(001) tetragonal YCuOSe surface [P4/nmm, #129], outermost layer half a layer of Cu, subsurface Se, from the bulk band edges
functional: HSE06
VBM depth below vacuum: 5.67 eV

beta-Si3N4, B_Si-Ge_Si
functional: HSE06
remark: some electrons of B_Si–Ge_Si(-3) may be the host's own
metastable (2−/3−) charge transition level above the VBM: 4.40 eV
metastable (2−/3−) charge transition level below the CBM: 1.38 eV

monoclinic Ca7CuPt2O12 [C2, #5], Vac_O⁰ defect, 4c position, (x, y, z) = (0.21, 0.8, 0.46), oxygen-rich environment
functional: r²SCAN
formation energy E_f: 2.92 eV

BiSb2Te4 [R-3m], (0001) surface, ending in Te over Sb
functional: r2SCAN+rVV10
surface energy: 0.19 J/m2